Computed values

Compound, Space group, Case, Method, Remark, Result
VS2, R3m, at 0.5 GPa, MS-B86bl, -, electronic DOS in a window of about ±0.2 eV centered on the Fermi energy 0.255 states/eV per atom; mean carrier speed at the Fermi energy 1.616 10⁵ m/s; near-EF spin polarization -67.79 %; maximum local spin moment 0.967 μ_B
V2N, "P4_2/mnm, #136", -, WC, -, electronic DOS in a window of about ±0.2 eV centered on the Fermi energy 0.884 states/eV per atom
Cd5Sn3, "P4/mmm, #123", -, DFT-r2SCAN, -, electronic DOS in a window of about ±0.2 eV centered on the Fermi energy 0.378 states/eV per atom
UFeAs2, "P4/nmm, #129", +1% [100] uniaxial strain, DFT-PBEsol, -, electronic DOS in a window of about ±0.2 eV centered on the Fermi energy 1.485 states/eV per atom; near-EF spin polarization 20.40 %; maximum local spin moment 0.408 μ_B; elastic strain energy 0.828 meV atom⁻¹; axial stress under uniaxial loading (tensile positive) 1.629 GPa
HfZrMoTe6, "P3m1, #156", -, rev-vdW-DF2, -, electronic DOS in a window of about ±0.2 eV centered on the Fermi energy 0.421 states/eV per atom
C40 NbSi2, -, biaxially strained by -1.5% in the (10-10) plane, DFT-r2SCAN, -, electronic DOS in a window of about ±0.2 eV centered on the Fermi energy 0.334 states/eV per atom; elastic strain energy 10.31 meV atom⁻¹; mean in-plane stress σ∥ (positive = tensile) -7.584 GPa
BaCd2Pd, "Cmcm, #63", lattice parameters set to BaMg2Pd values, DFT-r2SCAN, "doubtful: the k-mesh, or the interpolation on it, may be too coarse", electronic DOS in a window of about ±0.2 eV centered on the Fermi energy 0.480 states/eV per atom
WCuAl, "Imma, #74", -, PBEsol+SOC, -, electronic DOS in a window of about ±0.2 eV centered on the Fermi energy 0.292 states/eV per atom
ZrCo7, Fm-3m, -, OFR2, -, electronic DOS in a window of about ±0.2 eV centered on the Fermi energy 1.037 states/eV per atom; near-EF spin polarization -63.10 %; maximum local spin moment 1.889 μ_B
Y3P2, "R-3m, #166", -, OFR2, -, electronic DOS in a window of about ±0.2 eV centered on the Fermi energy 0.727 states/eV per atom
ScTiNi2, "P4/mmm, #123", -, r2SCAN-L, -, electronic DOS in a window of about ±0.2 eV centered on the Fermi energy 0.972 states/eV per atom; mean carrier speed at the Fermi energy 3.305 10⁵ m/s
Y2SnC, "P6_3/mmc, #194", -1.2% [11-20] uniaxial strain, DFT-r2SCAN, -, electronic DOS in a window of about ±0.2 eV centered on the Fermi energy 0.319 states/eV per atom; elastic strain energy 1.512 meV atom⁻¹; axial stress under uniaxial loading (tensile positive) -1.727 GPa
TiTa2Mo, "P4/mmm, #123", -, rMS-RPBEl, -, electronic DOS in a window of about ±0.2 eV centered on the Fermi energy 1.320 states/eV per atom; mean carrier speed at the Fermi energy 3.904 10⁵ m/s; energy difference ΔE with respect to the Immm phase 15.13 meV atom⁻¹
AgCu2Al, "Pm, #6", -1.2% [010] uniaxial strain, DFT-r2SCAN, -, electronic DOS in a window of about ±0.2 eV centered on the Fermi energy 0.264 states/eV per atom; axial stress under uniaxial loading (tensile positive) -1.207 GPa
MnNi2Li, "Fm-3m, #225", lattice parameters set to MnPd2Li values, DFT-PBEsol, -, electronic DOS in a window of about ±0.2 eV centered on the Fermi energy 0.512 states/eV per atom; mean carrier speed at the Fermi energy 4.241 10⁵ m/s; near-EF spin polarization -2.62 %; G_VRH 30.65 GPa; E_VRH 72.60 GPa; elastic stiffness constant C11 56.95 GPa
MoFe5, "P-62m, #189", -, PBEsol+SOC, -, electronic DOS in a window of about ±0.2 eV centered on the Fermi energy 1.122 states/eV per atom; maximum local spin moment 0.617 μ_B; largest absolute orbital contribution to an atom's magnetic moment 0.026 μ_B